[r²SCAN] RuCrTi2 in P4/mmm: titanium electric field gradient (V_zz) = -1.88 ×10²¹ V/m², EFG asymmetry parameter η at the Ti site = 0.52, magnitude of C_Q(Ti) = 11.2 MHz, highest nuclear quadrupole resonance frequency of titanium = 2.34 MHz, chromium electric field gradient (V_zz) = -0.82 ×10²¹ V/m², EFG asymmetry parameter η at the Cr site = 0.00
[r²SCAN] Sn2PtSrGe in I4mm: germanium electric field gradient (V_zz) = -9.72 ×10²¹ V/m², EFG asymmetry parameter η at the Ge site = 0.00, magnitude of C_Q(Ge) = 46.1 MHz, highest nuclear quadrupole resonance frequency of germanium = 7.68 MHz